Calculated properties

* ordered Sn0.5Ge0.5Se(110) (space group Cmc2_1), 4.2 Å film: PBE electron affinity (EA) 4.18 eV
* RuNi2Si6(001) (space group Immm), 5.8 Å film: PBE workfunction 4.98 eV
* ordered Ge0.5Si0.5O2 (space group I-4), neutral O vacancy, 30-atom cell, from the pure elements: LDA (remark: doubtful: it includes the strain energy of another functional's geometry) formation enthalpy 4.23 eV
* ordered ZnSe0.8Te0.2(100) (space group I-4m2), 4.1 Å film: PBE ionisation energy 5.39 eV
* PbFBr (space group P4/nmm), (100) surface, 10.4 Å film: PBEsol nearest-neighbor distance averaged over all atoms 2.611 Å, extent of the slab's atomic coordinates along the surface normal 8.481 Å, shortest interatomic distance d_min 2.268 Å
* ordered Sn0.5Ge0.5Te, 2D slab: PBE+rVV10L (remark: doubtful) ionisation energy 4.46 eV
* Au2SiP2 (space group Cmcm): r²SCAN (remark: doubtful: it includes the strain energy of another functional's geometry) ΔHf 0.16 eV per atom
* PtPd2Ni3Si3 (space group Amm2), neutral Pd vacancy, 36-atom cell: PBEsol D(E) averaged from about 0.4 eV below to about 0.4 eV above EF 0.264 states/eV per atom